Relaxed structures from a DFT study of the reaction O-H* + O-Ta(OH)4* → (O)2Ta(OH)3* + H2O (condensation; following O-H* + TaCl5 → O-TaCl4* + HCl and then O-TaCl4* + H2O → O-TaCl3(OH)* + HCl and then O-TaCl3(OH)* + H2O → O-TaCl2(OH)2* + HCl and then O-TaCl2(OH)2* + H2O → O-TaCl(OH)3* + HCl and then O-TaCl(OH)3* + H2O → O-Ta(OH)4* + HCl; the grafted Ta is bonded to one O and two OH of the surface) on hydroxylated α-Al2O3(0001), with 15.3 bridging OH per nm²

They can include metastable forms, forms that only their symmetry keeps from distorting, and reference structures, such as a clean host or a free molecule. Many lattices were held, and may come from another functional. Learned potentials proposed many of the starting structures, and made any amorphous part.

A slab (49 Al, 24 H, 88 O and 1 Ta atoms), relaxed in r2SCAN+rVV10 with the first 35 atoms held:
162
Lattice="12.5758 0 0 -6.2879 10.891 0 0 0 22.5" pbc="T T F"
Al 0.001 0 6
Al 8.085 1.556 6
Al 3.594 3.112 6
Al -0.897 4.668 6
Al 7.187 6.224 6
Al 2.696 7.78 6
Al -1.796 9.335 6
O 11.002 0.59 6.137
O 1.299 1.069 6.137
O 3.871 1.453 6.137
O 6.511 2.146 6.137
O 9.383 2.625 6.137
O -0.621 3.009 6.137
O 2.019 3.702 6.137
O 4.892 4.181 6.137
O 7.464 4.565 6.137
O -2.472 5.258 6.137
O 0.401 5.737 6.137
O 2.972 6.121 6.137
O 5.612 6.814 6.137
O -4.091 7.293 6.137
O -1.519 7.677 6.137
O 1.121 8.369 6.137
O 3.994 8.848 6.137
O 6.565 9.233 6.137
O -3.37 9.925 6.137
O -0.498 10.404 6.137
O 2.074 10.788 6.137
Al 5.39 1.038 7.002
Al 0.899 2.594 7.002
Al 8.984 4.149 7.002
Al 4.492 5.705 7.002
Al 0.001 7.261 7.002
Al -4.49 8.817 7.002
Al 3.594 10.373 7.002
Al 2.695 0.517 7.279
Al 10.78 2.074 7.281
Al 6.291 3.631 7.279
Al 1.796 5.187 7.273
Al -2.695 6.743 7.279
Al 5.393 8.299 7.28
Al 0.898 9.857 7.278
O 4.277 0.069 8.281
O 6.788 0.561 8.279
O 9.601 0.932 8.279
O -0.215 1.619 8.281
O 2.296 2.112 8.271
O 5.109 2.491 8.278
O 7.87 3.177 8.283
O 10.381 3.668 8.28
O 0.611 4.042 8.274
O 3.379 4.734 8.273
O 5.89 5.226 8.28
O 8.702 5.597 8.281
O -1.119 6.293 8.273
O 1.397 6.785 8.271
O 4.21 7.155 8.273
O 6.972 7.843 8.281
O -3.094 8.339 8.276
O -0.286 8.714 8.278
O 2.479 9.404 8.278
O 4.992 9.894 8.279
O -4.773 10.264 8.277
Al 3.596 3.107 9.134
Al -0.905 4.668 9.146
Al 2.695 7.783 9.137
Al 8.089 1.556 9.156
Al 7.193 6.222 9.156
Al -1.803 9.338 9.155
Al -6.281 10.883 9.157
Al 5.39 1.037 9.615
Al 0.891 2.574 9.601
Al 8.981 4.15 9.62
Al 4.501 5.709 9.597
Al -0.018 7.279 9.595
Al -4.488 8.814 9.615
Al 3.598 10.376 9.611
O 2.203 3.6 10.428
O 0.198 5.637 10.421
O 2.967 6.344 10.433
O 8.366 0.127 10.459
O 11.191 0.475 10.471
O 1.117 0.952 10.46
O 3.864 1.68 10.457
O 6.691 2.037 10.475
O 9.203 2.521 10.475
O -0.607 3.228 10.474
O 4.689 4.086 10.477
O 7.455 4.786 10.466
O -2.279 5.138 10.475
O 5.797 6.701 10.466
O 8.301 7.181 10.469
O -1.528 7.902 10.459
O 1.309 8.254 10.461
O 3.815 8.735 10.456
O 6.567 9.45 10.467
O -3.18 9.812 10.468
O -0.677 10.294 10.466
Al 1.764 5.197 11.237
Al 2.704 0.51 11.412
Al 10.791 2.063 11.409
Al 6.281 3.63 11.406
Al -2.691 6.732 11.404
Al 5.398 8.291 11.408
Al 0.913 9.861 11.383
Al 12.562 0.003 11.726
Al 8.068 1.582 11.728
Al 3.56 3.127 11.689
Al -0.891 4.657 11.728
Al 7.157 6.241 11.723
Al 2.708 7.807 11.703
Al -1.797 9.342 11.723
O 2.41 2.027 12.542
O 4.212 7.295 12.542
O 6.938 0.441 12.602
O 9.606 1.1 12.577
O -0.4 1.525 12.633
H 0.375 2.113 12.634
O 5.076 2.687 12.575
O 7.655 3.099 12.633
O -1.994 3.527 12.632
O 0.685 4.347 12.61
O 3.107 4.716 12.598
O 6.022 5.115 12.613
O 8.683 5.755 12.572
O -1.341 6.171 12.565
O 1.568 6.66 12.597
H 0.706 7.126 12.621
O 6.767 7.762 12.628
O -2.941 8.22 12.602
H 7.518 8.381 12.647
O -0.241 8.846 12.562
O 2.278 9.316 12.603
O 5.132 9.77 12.598
O -4.761 10.432 12.576
O -2.213 10.86 12.624
H 4.812 0.601 12.678
H 8.399 3.727 12.658
H 3.855 5.353 12.651
H 3.034 9.928 12.658
H 7.309 0.163 13.444
H 6.418 4.824 13.44
H -0.941 6.44 13.411
H 9.762 1.379 13.481
H 2.578 2.046 13.495
H 5.164 2.916 13.502
H -1.59 3.295 13.475
H 8.842 5.996 13.484
H 4.22 7.381 13.502
H -2.633 8.017 13.488
H -0.075 9.068 13.481
H 5.457 9.478 13.454
H -4.581 10.705 13.477
Ta 1.548 5.04 14.212
O 0.248 6.455 14.74
O 2.655 3.47 14.843
O 2.983 6.154 14.999
H 3.753 5.626 15.234
O 0.268 4.144 15.447
H -0.23 6.153 15.522
H 0.441 3.207 15.571
H 2.529 3.243 15.769

A slab (49 Al, 24 H, 88 O and 1 Ta atoms), relaxed in r2SCAN+rVV10 with the first 35 atoms held:
162
Lattice="12.5758 0 0 -6.2879 10.891 0 0 0 22.5" pbc="T T F"
Al 0.001 0 6
Al 8.085 1.556 6
Al 3.594 3.112 6
Al -0.897 4.668 6
Al 7.187 6.224 6
Al 2.696 7.78 6
Al -1.796 9.335 6
O 11.002 0.59 6.137
O 1.299 1.069 6.137
O 3.871 1.453 6.137
O 6.511 2.146 6.137
O 9.383 2.625 6.137
O -0.621 3.009 6.137
O 2.019 3.702 6.137
O 4.892 4.181 6.137
O 7.464 4.565 6.137
O -2.472 5.258 6.137
O 0.401 5.737 6.137
O 2.972 6.121 6.137
O 5.612 6.814 6.137
O -4.091 7.293 6.137
O -1.519 7.677 6.137
O 1.121 8.369 6.137
O 3.994 8.848 6.137
O 6.565 9.233 6.137
O -3.37 9.925 6.137
O -0.498 10.404 6.137
O 2.074 10.788 6.137
Al 5.39 1.038 7.002
Al 0.899 2.594 7.002
Al 8.984 4.149 7.002
Al 4.492 5.705 7.002
Al 0.001 7.261 7.002
Al -4.49 8.817 7.002
Al 3.594 10.373 7.002
Al 2.695 0.517 7.279
Al 10.78 2.074 7.281
Al 6.291 3.631 7.279
Al 1.796 5.187 7.273
Al -2.695 6.743 7.279
Al 5.393 8.299 7.28
Al 0.898 9.857 7.278
O 4.277 0.069 8.281
O 6.789 0.561 8.28
O 9.6 0.932 8.28
O -0.215 1.618 8.281
O 2.296 2.113 8.272
O 5.11 2.49 8.278
O 7.87 3.177 8.283
O 10.381 3.668 8.279
O 0.612 4.042 8.273
O 3.379 4.734 8.274
O 5.889 5.225 8.279
O 8.702 5.597 8.281
O -1.119 6.293 8.272
O 1.397 6.786 8.271
O 4.21 7.156 8.273
O 6.973 7.844 8.279
O -3.094 8.339 8.276
O -0.285 8.715 8.278
O 2.479 9.405 8.279
O 4.992 9.893 8.279
O -4.773 10.265 8.276
Al 3.597 3.107 9.134
Al -0.905 4.669 9.146
Al 2.695 7.783 9.139
Al 8.089 1.557 9.157
Al 7.193 6.222 9.155
Al -1.802 9.338 9.155
Al -6.282 10.882 9.156
Al 5.39 1.037 9.615
Al 0.89 2.575 9.6
Al 8.981 4.15 9.621
Al 4.502 5.709 9.597
Al -0.018 7.28 9.595
Al -4.487 8.813 9.614
Al 3.597 10.376 9.612
O 2.201 3.598 10.433
O 0.198 5.636 10.417
O 2.966 6.345 10.431
O 8.366 0.126 10.464
O 11.191 0.475 10.472
O 1.117 0.953 10.461
O 3.864 1.679 10.458
O 6.69 2.037 10.477
O 9.203 2.521 10.476
O -0.608 3.227 10.473
O 4.688 4.085 10.475
O 7.454 4.785 10.467
O -2.279 5.137 10.475
O 5.802 6.703 10.457
O 8.304 7.18 10.469
O -1.527 7.903 10.458
O 1.308 8.256 10.465
O 3.813 8.736 10.461
O 6.568 9.45 10.465
O -3.181 9.812 10.467
O -0.677 10.295 10.467
Al 1.763 5.2 11.236
Al 2.703 0.51 11.408
Al 10.791 2.064 11.41
Al 6.28 3.63 11.413
Al -2.689 6.731 11.406
Al 5.401 8.29 11.402
Al 0.912 9.862 11.388
Al 12.561 0.004 11.726
Al 8.068 1.584 11.729
Al 3.559 3.125 11.688
Al -0.89 4.657 11.727
Al 7.16 6.239 11.72
Al 2.707 7.804 11.708
Al -1.8 9.343 11.721
O 4.22 7.295 12.53
O 6.939 0.443 12.602
O 9.605 1.101 12.581
O -0.401 1.523 12.633
O 2.412 2.025 12.554
H 0.373 2.113 12.644
O 5.071 2.692 12.583
O 7.652 3.1 12.633
O -1.99 3.527 12.636
O 0.685 4.345 12.61
O 3.11 4.718 12.591
O 6.01 5.123 12.598
O 8.684 5.754 12.573
O -1.329 6.177 12.558
O 1.561 6.657 12.593
H 0.686 7.098 12.609
O 6.767 7.76 12.625
O -2.94 8.22 12.604
H 7.519 8.379 12.648
O -0.245 8.854 12.564
O 2.278 9.31 12.621
O 5.133 9.768 12.596
O -4.761 10.431 12.574
O -2.214 10.862 12.624
H 4.812 0.603 12.676
H 8.39 3.734 12.666
H 3.874 5.334 12.656
H 3.036 9.921 12.666
H 7.305 0.175 13.449
H -0.948 6.4 13.429
H 5.463 9.473 13.449
H 9.76 1.394 13.48
H 2.64 1.988 13.492
H 5.139 2.944 13.507
H -1.574 3.287 13.472
H 6.342 4.866 13.463
H 8.834 5.996 13.487
H 4.318 7.284 13.486
H -2.623 8.012 13.486
H -0.097 9.091 13.482
H -4.583 10.698 13.476
Ta 1.58 4.999 14.211
O 0.202 6.378 14.742
O 2.77 3.528 14.849
O 2.895 6.236 15.008
H 2.531 7.127 15.07
O 0.337 4.066 15.451
H -0.281 6.024 15.498
H 0.581 3.15 15.611
H 2.776 3.409 15.804

A slab (49 Al, 24 H, 88 O and 1 Ta atoms), relaxed in r2SCAN+rVV10 with the first 35 atoms held:
162
Lattice="12.5758 0 0 -6.2879 10.891 0 0 0 22.5" pbc="T T F"
Al 0.001 0 6
Al 8.085 1.556 6
Al 3.594 3.112 6
Al -0.897 4.668 6
Al 7.187 6.224 6
Al 2.696 7.78 6
Al -1.796 9.335 6
O 11.002 0.59 6.137
O 1.299 1.069 6.137
O 3.871 1.453 6.137
O 6.511 2.146 6.137
O 9.383 2.625 6.137
O -0.621 3.009 6.137
O 2.019 3.702 6.137
O 4.892 4.181 6.137
O 7.464 4.565 6.137
O -2.472 5.258 6.137
O 0.401 5.737 6.137
O 2.972 6.121 6.137
O 5.612 6.814 6.137
O -4.091 7.293 6.137
O -1.519 7.677 6.137
O 1.121 8.369 6.137
O 3.994 8.848 6.137
O 6.565 9.233 6.137
O -3.37 9.925 6.137
O -0.498 10.404 6.137
O 2.074 10.788 6.137
Al 5.39 1.038 7.002
Al 0.899 2.594 7.002
Al 8.984 4.149 7.002
Al 4.492 5.705 7.002
Al 0.001 7.261 7.002
Al -4.49 8.817 7.002
Al 3.594 10.373 7.002
Al 2.694 0.518 7.278
Al 10.78 2.075 7.281
Al 6.291 3.63 7.279
Al 1.796 5.186 7.275
Al -2.696 6.742 7.278
Al 5.393 8.299 7.279
Al 0.9 9.857 7.279
O 4.279 0.066 8.28
O 6.788 0.558 8.282
O 9.598 0.932 8.279
O -0.215 1.625 8.281
O 2.296 2.116 8.27
O 5.11 2.488 8.277
O 7.869 3.175 8.284
O 10.38 3.667 8.279
O 0.611 4.049 8.278
O 3.38 4.735 8.273
O 5.889 5.224 8.277
O 8.7 5.596 8.279
O -1.117 6.292 8.277
O 1.397 6.786 8.276
O 4.21 7.155 8.273
O 6.972 7.845 8.276
O -3.093 8.337 8.276
O -0.285 8.713 8.281
O 2.479 9.403 8.28
O 4.993 9.897 8.278
O -4.773 10.266 8.274
Al 3.597 3.108 9.133
Al 2.699 7.782 9.142
Al 0.006 0 9.155
Al 8.088 1.554 9.159
Al -0.909 4.666 9.153
Al 7.188 6.221 9.151
Al -1.803 9.336 9.15
Al 5.39 1.033 9.615
Al 0.894 2.586 9.606
Al 8.975 4.145 9.617
Al 4.501 5.704 9.6
Al -0.009 7.28 9.593
Al -4.494 8.818 9.607
Al 3.602 10.379 9.612
O 3.862 1.672 10.449
O 2.203 3.608 10.434
O 2.971 6.343 10.44
O 8.368 0.122 10.465
O 11.19 0.484 10.468
O 1.115 0.957 10.454
O 6.692 2.028 10.478
O 9.202 2.521 10.477
O -0.604 3.245 10.478
O 4.693 4.077 10.47
O 7.451 4.781 10.467
O -2.284 5.133 10.47
O 0.198 5.655 10.451
O 5.801 6.702 10.454
O 8.291 7.179 10.452
O -1.526 7.894 10.466
O 1.311 8.252 10.472
O 3.821 8.738 10.457
O 6.57 9.457 10.461
O -3.183 9.813 10.46
O -0.676 10.286 10.472
Al 1.773 5.204 11.278
Al 2.693 0.513 11.415
Al 10.793 2.084 11.409
Al 6.28 3.62 11.417
Al -2.73 6.721 11.369
Al 5.417 8.3 11.4
Al 0.919 9.849 11.382
Al 12.557 0.019 11.724
Al 8.067 1.575 11.732
Al 3.565 3.109 11.681
Al -0.875 4.692 11.743
Al 7.146 6.231 11.721
Al 2.739 7.803 11.708
Al -1.819 9.35 11.711
O 2.408 2.019 12.533
O 4.258 7.306 12.526
O 6.942 0.417 12.604
O 9.61 1.118 12.581
O -0.411 1.54 12.621
O 5.078 2.67 12.573
O 7.65 3.091 12.634
O 0.686 4.376 12.64
O 3.143 4.681 12.599
O 6.005 5.113 12.6
O 8.684 5.748 12.557
O -1.371 6.223 12.613
O 1.678 6.647 12.64
H -0.785 6.996 12.599
O 6.78 7.763 12.617
O -2.967 8.223 12.572
H 7.54 8.371 12.64
O -0.271 8.81 12.588
O 2.277 9.302 12.617
O 5.136 9.778 12.591
O -4.77 10.441 12.577
O -2.215 10.857 12.622
H 4.797 0.612 12.679
H 0.366 2.125 12.664
O -1.975 3.567 12.651
H 8.389 3.722 12.669
H 3.911 5.29 12.669
H 3.03 9.918 12.673
H 0.895 7.133 12.931
H 5.472 9.496 13.446
H 7.317 0.162 13.452
H 9.773 1.386 13.487
H 2.594 2.069 13.487
H 5.115 2.901 13.505
H -1.537 3.276 13.46
H 6.316 4.859 13.473
H 8.857 5.982 13.47
H 4.364 7.304 13.48
H -2.697 8.002 13.466
H -0.158 9.132 13.488
H -4.603 10.736 13.474
Ta 1.652 4.888 14.274
H -0.554 6.107 14.444
O 2.849 3.374 14.797
O 0.311 6.256 14.854
O 2.92 6.124 15.1
H 2.559 7.012 15.195
O 0.54 3.801 15.49
H 2.543 3.002 15.632
H -0.127 4.357 15.905

A slab (49 Al, 24 H, 88 O and 1 Ta atoms), relaxed in r2SCAN+rVV10 with the first 35 atoms held:
162
Lattice="12.5758 0 0 -6.2879 10.891 0 0 0 22.5" pbc="T T F"
Al 0.001 0 6
Al 8.085 1.556 6
Al 3.594 3.112 6
Al -0.897 4.668 6
Al 7.187 6.224 6
Al 2.696 7.78 6
Al -1.796 9.335 6
O 11.002 0.59 6.137
O 1.299 1.069 6.137
O 3.871 1.453 6.137
O 6.511 2.146 6.137
O 9.383 2.625 6.137
O -0.621 3.009 6.137
O 2.019 3.702 6.137
O 4.892 4.181 6.137
O 7.464 4.565 6.137
O -2.472 5.258 6.137
O 0.401 5.737 6.137
O 2.972 6.121 6.137
O 5.612 6.814 6.137
O -4.091 7.293 6.137
O -1.519 7.677 6.137
O 1.121 8.369 6.137
O 3.994 8.848 6.137
O 6.565 9.233 6.137
O -3.37 9.925 6.137
O -0.498 10.404 6.137
O 2.074 10.788 6.137
Al 5.39 1.038 7.002
Al 0.899 2.594 7.002
Al 8.984 4.149 7.002
Al 4.492 5.705 7.002
Al 0.001 7.261 7.002
Al -4.49 8.817 7.002
Al 3.594 10.373 7.002
Al 2.694 0.518 7.279
Al 10.779 2.073 7.281
Al 6.291 3.63 7.278
Al 1.797 5.188 7.276
Al -2.696 6.743 7.277
Al 5.391 8.299 7.28
Al 0.901 9.855 7.28
O 4.277 0.068 8.279
O 6.788 0.559 8.281
O 9.598 0.93 8.28
O -0.216 1.622 8.281
O 2.295 2.114 8.273
O 5.11 2.488 8.278
O 7.869 3.175 8.284
O 10.38 3.667 8.278
O 0.611 4.045 8.275
O 3.381 4.732 8.269
O 5.891 5.223 8.275
O 8.701 5.597 8.278
O -1.119 6.294 8.274
O 1.396 6.789 8.278
O 4.212 7.156 8.273
O 6.973 7.846 8.276
O -3.092 8.339 8.276
O -0.285 8.714 8.28
O 2.477 9.401 8.285
O 4.99 9.893 8.28
O -4.775 10.266 8.276
Al 3.595 3.11 9.133
Al -0.907 4.667 9.144
Al 7.19 6.222 9.148
Al -1.8 9.34 9.148
Al 8.089 1.551 9.158
Al 2.704 7.783 9.165
Al -6.287 10.889 9.156
Al 5.39 1.036 9.613
Al 0.896 2.584 9.606
Al 8.978 4.144 9.615
Al 4.502 5.705 9.596
Al -0.005 7.276 9.589
Al -4.497 8.82 9.607
Al 3.594 10.366 9.619
O 2.201 3.609 10.439
O 0.192 5.634 10.43
O 2.974 6.338 10.423
O 8.365 0.117 10.473
O 11.186 0.478 10.47
O 1.111 0.956 10.458
O 3.859 1.673 10.452
O 6.694 2.029 10.478
O 9.202 2.519 10.474
O -0.61 3.232 10.473
O 4.699 4.076 10.467
O 7.46 4.785 10.467
O -2.286 5.134 10.47
O 5.806 6.699 10.45
O 8.299 7.184 10.454
O -1.517 7.9 10.466
O 1.293 8.245 10.49
O 3.796 8.732 10.474
O 6.562 9.454 10.462
O -3.186 9.814 10.46
O -0.677 10.296 10.469
Al 1.771 5.222 11.277
Al 2.686 0.514 11.413
Al 10.788 2.073 11.407
Al 6.287 3.624 11.408
Al -2.711 6.733 11.365
Al 5.387 8.293 11.389
Al 0.917 9.845 11.398
Al 12.549 0.012 11.727
Al 8.07 1.578 11.73
Al 3.571 3.106 11.68
Al -0.873 4.659 11.723
Al 7.161 6.239 11.713
Al -1.82 9.36 11.705
Al 2.66 7.736 11.769
H -0.551 6.856 12.38
O 2.409 2.026 12.542
O 4.249 7.296 12.521
O 6.966 0.429 12.628
O 9.612 1.118 12.581
O -0.412 1.538 12.624
O 5.091 2.662 12.568
O 7.659 3.099 12.63
O -1.989 3.568 12.644
O 3.186 4.664 12.597
O 6.025 5.116 12.602
H 3.937 5.296 12.615
O 8.71 5.769 12.568
O -1.288 6.243 12.566
O 1.622 6.557 12.618
O 6.769 7.76 12.617
O -2.951 8.223 12.581
H 7.517 8.383 12.643
O -0.291 8.907 12.632
O 5.127 9.772 12.598
O -4.774 10.435 12.576
O -2.227 10.87 12.621
H 4.776 0.637 12.673
H 0.358 2.133 12.654
H 8.406 3.722 12.666
O 0.665 4.333 12.658
O 2.273 9.279 12.656
H 3.056 9.86 12.675
H 7.409 0.158 13.439
H -0.262 9.433 13.438
H 5.471 9.48 13.446
H 9.776 1.391 13.485
H 2.577 2.062 13.494
H 5.143 2.913 13.494
H -1.555 3.289 13.46
H 6.363 4.841 13.459
H 8.818 6.068 13.472
H 4.45 7.259 13.457
H -2.611 8 13.451
H -4.599 10.718 13.475
Ta 1.673 5.114 14.146
H -0.659 6.436 14.118
H 0.462 7.437 14.089
O 0.111 6.734 14.673
O 2.759 3.591 14.805
H 2.724 7.357 14.787
O 2.814 6.428 15.027
O 0.489 4.381 15.533
H 2.388 3.325 15.655
H -0.091 5 15.984

A slab (49 Al, 22 H, 87 O and 1 Ta atoms), relaxed in r2SCAN+rVV10 with the first 35 atoms held:
159
Lattice="12.5758 0 0 -6.2879 10.891 0 0 0 22.5" pbc="T T F"
Al 0.001 0 6
Al 8.085 1.556 6
Al 3.594 3.112 6
Al -0.897 4.668 6
Al 7.187 6.224 6
Al 2.696 7.78 6
Al -1.796 9.335 6
O 11.002 0.59 6.137
O 1.299 1.069 6.137
O 3.871 1.453 6.137
O 6.511 2.146 6.137
O 9.383 2.625 6.137
O -0.621 3.009 6.137
O 2.019 3.702 6.137
O 4.892 4.181 6.137
O 7.464 4.565 6.137
O -2.472 5.258 6.137
O 0.401 5.737 6.137
O 2.972 6.121 6.137
O 5.612 6.814 6.137
O -4.091 7.293 6.137
O -1.519 7.677 6.137
O 1.121 8.369 6.137
O 3.994 8.848 6.137
O 6.565 9.233 6.137
O -3.37 9.925 6.137
O -0.498 10.404 6.137
O 2.074 10.788 6.137
Al 5.39 1.038 7.002
Al 0.899 2.594 7.002
Al 8.984 4.149 7.002
Al 4.492 5.705 7.002
Al 0.001 7.261 7.002
Al -4.49 8.817 7.002
Al 3.594 10.373 7.002
Al 2.695 0.518 7.279
Al 10.779 2.073 7.279
Al 6.29 3.63 7.279
Al 1.797 5.186 7.274
Al -2.694 6.744 7.279
Al 5.391 8.299 7.28
Al 0.899 9.857 7.279
O 4.277 0.07 8.281
O 6.788 0.563 8.279
O 9.599 0.934 8.278
O -0.216 1.617 8.28
O 2.295 2.111 8.273
O 5.108 2.49 8.279
O 7.869 3.18 8.282
O 10.38 3.67 8.278
O 0.612 4.041 8.272
O 3.378 4.731 8.277
O 5.89 5.226 8.279
O 8.702 5.599 8.279
O -1.117 6.293 8.275
O 1.398 6.784 8.274
O 4.209 7.154 8.274
O 6.973 7.845 8.279
O -3.091 8.339 8.276
O -0.284 8.713 8.278
O 2.478 9.405 8.279
O 4.99 9.893 8.277
O -4.773 10.264 8.277
Al 3.596 3.103 9.147
Al -0.902 4.666 9.141
Al 7.191 6.225 9.149
Al 2.696 7.785 9.145
Al 8.087 1.558 9.155
Al -1.798 9.339 9.152
Al 6.291 10.88 9.158
Al 5.388 1.042 9.617
Al 0.887 2.57 9.598
Al 8.981 4.154 9.616
Al 4.5 5.707 9.599
Al -0.01 7.275 9.597
Al -4.488 8.819 9.612
Al 3.594 10.375 9.611
O 2.193 3.583 10.434
O 0.205 5.627 10.426
O 2.968 6.34 10.439
O 8.364 0.13 10.46
O 11.187 0.475 10.468
O 1.113 0.952 10.462
O 3.867 1.686 10.468
O 6.69 2.043 10.476
O 9.198 2.525 10.47
O -0.617 3.226 10.464
O 4.687 4.085 10.472
O 7.46 4.794 10.467
O -2.281 5.146 10.475
O 5.799 6.706 10.46
O 8.313 7.186 10.463
O -1.517 7.901 10.466
O 1.308 8.252 10.466
O 3.807 8.736 10.457
O 6.564 9.452 10.462
O -3.177 9.813 10.466
O -0.674 10.299 10.464
Al 1.782 5.177 11.239
Al 2.702 0.516 11.401
Al 10.783 2.064 11.397
Al 6.275 3.645 11.404
Al -2.682 6.74 11.407
Al 5.391 8.294 11.407
Al 0.921 9.859 11.382
Al 12.553 0.003 11.731
Al 8.061 1.594 11.726
Al 3.556 3.162 11.724
Al -0.9 4.657 11.714
Al 7.182 6.256 11.706
Al 2.712 7.786 11.719
Al -1.794 9.352 11.717
O 6.95 0.445 12.611
O 9.599 1.109 12.572
O -0.419 1.528 12.628
O 2.417 2.01 12.567
O 5.085 2.698 12.585
O 7.642 3.114 12.631
O -2.019 3.54 12.622
O 3.062 4.675 12.611
O 6.01 5.161 12.579
O 8.699 5.774 12.589
O -1.273 6.21 12.555
H 4.456 6.399 12.635
O 1.538 6.651 12.592
H 0.632 7.026 12.602
O 4.221 7.344 12.612
O 6.784 7.773 12.607
O -2.928 8.226 12.608
H 7.522 8.407 12.625
O -0.246 8.88 12.579
O 2.285 9.306 12.609
O 5.117 9.767 12.584
O -4.763 10.431 12.568
O -2.213 10.869 12.626
H 4.812 0.612 12.667
H 0.353 2.12 12.657
H 8.386 3.74 12.676
O 0.607 4.312 12.654
H 3.053 9.905 12.654
H 7.366 0.17 13.433
H -1.594 3.266 13.441
H 5.378 9.423 13.443
H 9.769 1.378 13.476
H 2.633 1.856 13.491
H 5.244 2.937 13.498
H 6.297 4.933 13.467
H 8.775 6.097 13.489
H -1.155 6.166 13.515
H -2.577 8.025 13.478
H -0.108 9.224 13.464
H -4.599 10.667 13.481
Ta 1.776 4.951 14.057
H 3.412 6.885 14.48
O 0.146 5.719 14.918
O 2.921 6.198 14.96
O 2.098 3.383 15.13
H 0.329 6.383 15.59
H 2.397 3.408 16.043

A slab (49 Al, 22 H, 87 O and 1 Ta atoms), relaxed in r2SCAN+rVV10 with the first 35 atoms held:
159
Lattice="12.5758 0 0 -6.2879 10.891 0 0 0 22.5" pbc="T T F"
Al 0.001 0 6
Al 8.085 1.556 6
Al 3.594 3.112 6
Al -0.897 4.668 6
Al 7.187 6.224 6
Al 2.696 7.78 6
Al -1.796 9.335 6
O 11.002 0.59 6.137
O 1.299 1.069 6.137
O 3.871 1.453 6.137
O 6.511 2.146 6.137
O 9.383 2.625 6.137
O -0.621 3.009 6.137
O 2.019 3.702 6.137
O 4.892 4.181 6.137
O 7.464 4.565 6.137
O -2.472 5.258 6.137
O 0.401 5.737 6.137
O 2.972 6.121 6.137
O 5.612 6.814 6.137
O -4.091 7.293 6.137
O -1.519 7.677 6.137
O 1.121 8.369 6.137
O 3.994 8.848 6.137
O 6.565 9.233 6.137
O -3.37 9.925 6.137
O -0.498 10.404 6.137
O 2.074 10.788 6.137
Al 5.39 1.038 7.002
Al 0.899 2.594 7.002
Al 8.984 4.149 7.002
Al 4.492 5.705 7.002
Al 0.001 7.261 7.002
Al -4.49 8.817 7.002
Al 3.594 10.373 7.002
Al 2.694 0.518 7.279
Al 10.779 2.073 7.28
Al 6.291 3.63 7.278
Al 1.797 5.188 7.275
Al -2.695 6.743 7.277
Al 5.391 8.299 7.28
Al 0.9 9.855 7.279
O 4.276 0.069 8.281
O 6.788 0.559 8.28
O 9.599 0.931 8.279
O -0.215 1.621 8.28
O 2.296 2.114 8.274
O 5.109 2.488 8.279
O 7.87 3.176 8.281
O 10.38 3.668 8.277
O 0.614 4.044 8.275
O 3.381 4.732 8.273
O 5.892 5.224 8.276
O 8.702 5.597 8.278
O -1.118 6.292 8.272
O 1.398 6.786 8.275
O 4.211 7.155 8.275
O 6.972 7.846 8.277
O -3.094 8.34 8.276
O -0.285 8.714 8.278
O 2.479 9.402 8.281
O 4.99 9.893 8.28
O -4.775 10.267 8.277
Al 3.597 3.109 9.138
Al -0.905 4.667 9.141
Al 7.191 6.223 9.149
Al 8.088 1.552 9.155
Al 2.701 7.784 9.159
Al -1.802 9.338 9.153
Al 6.289 10.887 9.156
Al 5.389 1.034 9.614
Al 0.895 2.582 9.604
Al 8.981 4.146 9.613
Al 4.504 5.706 9.596
Al -0.008 7.28 9.593
Al -4.495 8.82 9.61
Al 3.593 10.368 9.617
O 2.209 3.601 10.441
O 0.196 5.639 10.428
O 2.974 6.335 10.432
O 8.364 0.118 10.469
O 11.187 0.479 10.469
O 1.113 0.958 10.463
O 3.862 1.676 10.462
O 6.697 2.031 10.47
O 9.201 2.52 10.471
O -0.612 3.234 10.463
O 4.701 4.078 10.471
O 7.462 4.786 10.463
O -2.283 5.138 10.469
O 5.805 6.699 10.454
O 8.299 7.184 10.457
O -1.525 7.899 10.458
O 1.306 8.248 10.469
O 3.799 8.733 10.472
O 6.562 9.455 10.464
O -3.187 9.815 10.466
O -0.681 10.294 10.467
Al 1.776 5.208 11.254
Al 2.691 0.513 11.412
Al 10.787 2.078 11.398
Al 6.294 3.626 11.394
Al -2.703 6.736 11.373
Al 5.387 8.294 11.392
Al 0.909 9.843 11.392
Al 12.55 0.015 11.727
Al 8.067 1.572 11.728
Al 3.578 3.111 11.698
Al -0.878 4.677 11.715
Al 7.163 6.242 11.714
Al -1.817 9.359 11.719
Al 2.659 7.756 11.757
O 4.236 7.299 12.525
O 6.945 0.429 12.608
O 9.611 1.117 12.576
O -0.415 1.543 12.624
O 2.415 2.031 12.563
H 0.355 2.139 12.648
O 5.108 2.658 12.561
O 7.66 3.096 12.628
O -1.994 3.571 12.63
O 0.675 4.314 12.611
O 3.19 4.656 12.627
O 6.033 5.113 12.604
H 3.939 5.29 12.628
O 8.706 5.766 12.566
O -1.304 6.233 12.599
O 1.603 6.586 12.616
H -0.589 6.9 12.55
O 6.766 7.762 12.619
O -2.949 8.221 12.592
H 7.517 8.381 12.646
O -0.275 8.854 12.56
O 2.267 9.291 12.646
O 5.128 9.774 12.599
O -4.773 10.44 12.576
O -2.227 10.87 12.626
H 4.799 0.611 12.672
H 8.41 3.715 12.66
H 3.041 9.884 12.668
H 7.326 0.152 13.446
H -1.577 3.283 13.449
H 6.41 4.833 13.443
H 5.473 9.481 13.447
H 9.772 1.379 13.483
H 2.56 1.975 13.513
H 5.248 2.882 13.482
H 8.838 6.048 13.472
H 4.416 7.292 13.466
H -2.597 7.974 13.45
H -0.103 9.08 13.476
H -4.596 10.692 13.483
Ta 1.568 5.243 14.078
H -0.791 5.866 14.312
O -0.064 5.684 14.945
H 2.686 7.395 14.91
O 2.202 3.684 15.066
O 2.757 6.447 15.062
H 2.633 3.76 15.92
